First-principles data

Formula	Case	Theory	Remark	¹⁷O quadrupole coupling constant (C_Q) [MHz]	Asymmetry parameter η of the electric field gradient tensor
In-Ga-O in the amorphous phase (In:Ga at. ratio 2:1)	O atom (of a hydroxyl; neighbours In at 2.13 Å (which has 6 O), In at 2.16 Å (6 O); H at 0.985 Å; 0.98 Å from the defect) at interstitial H (charge +1; as a hydroxyl; nearest metals In at 2.5 Å, In at 2.6 Å, In at 2.7 Å, In at 2.7 Å and Ga at 3.2 Å)	HSE06 on r2SCAN geometries	such values missed their lab check; a learned potential made the glass	-5.60	0.56